First-principles data

HSE06 gives a vanadium interstitial in zinc blende boron nitride (at the lowest point of the migration energy curve) (remark: a rival form or path lies close; not checked against measurements) a minimum eigenvalue of the elastic dipole tensor P(q = +2), electron chemical potential at the VBM (positive for a defect that expands the host) of 32.3 eV, an elastic dipole P_mid (intermediate eigenvalue, positive for outward expansion of the crystal), charge +2, E_F = VBM of 54.5 eV and a maximum eigenvalue of the elastic dipole tensor P_ij for q = +2 and E_F = E_VBM (positive = expansive) of 54.5 eV.